{"compound": "Ag1 La1 Pb1", "space_group": "P63mc, #186", "method": "r²SCAN", "K_0 [GPa]": 63}
{"compound": "Pr3Tl5", "space_group": "Cmcm", "method": "r²SCAN", "density of electronic states at ε_F [per eV per atom]": 0.54}
{"compound": "Rh8 Sn1", "space_group": "I4/mmm, #139", "method": "r²SCAN", "heat of formation [eV per atom]": -0.1}
{"compound": "Ga1 Mn1 Pt1 Rh1", "space_group": "I-4m2, #119", "method": "r²SCAN", "absolute local spin moment on Mn including SOC [Bohr magnetons]": 3.92}